First-principles data

Ni(001) on top of O-terminated PtCoO2(0001) (delafossite type) by r2SCAN+rVV10 => spacing 1.75 Å
Pm-3m CuAu3(100) on F-43m GaSb(100) by r2SCAN+rVV10 with HSE06 band edges (remark: this method failed a lab check: a barrier's change between two metals on one substrate) => electron barrier 0.53 eV, hole barrier 0.08 eV
arsenene monolayer on a ZrTe2 electrode by r2SCAN+rVV10 with HSE06 band edges (remark: this method failed a lab check: a barrier's change between two contacts, against spectra) => electron barrier 1.345 eV, hole barrier 0.76 eV
interfacial germanium impurity on silicon lattice sites, ZrSi(001) on Si(111), 1.95×10¹⁴/cm² by r²SCAN (remark: the contact is strongly strained; an idealized interface; this method failed its lab check) => segregation energy (from the interior of Si) -0.13 eV, segregation energy (from the interior of ZrSi) -0.38 eV, partition energy (inside ZrSi less inside Si) 0.25 eV
Zr impurity at the Mo site of the MoSi2(001)/Si(110) heterointerface, 1.59×10¹⁴/cm² by HSE06 (remark: the contact is strongly strained; an idealized interface; the same calculation in r2SCAN failed its lab check) => energy relative to the main interface site (in place of Mo, in the second atomic layer of MoSi2) 0.00 eV, energy relative to the main interface site (in place of Mo, in the interior of MoSi2) 2.04 eV
PtPb4/Cd2SeTe(110) by r²SCAN => interface energy 0.39 J/m²
Pt3Zn on ZnO(000-1) by r2SCAN with HSE06 band edges (remark: this method failed its lab check) => electron barrier 0.32 eV, hole barrier 2.18 eV
SrHfO3(010) (Pnma) covered by SrSnO3(010) (Pnma) by r2SCAN+rVV10 => work of separation 3.20 J/m², shortest distance across 2.04 Å, interface dipole 1.80 eV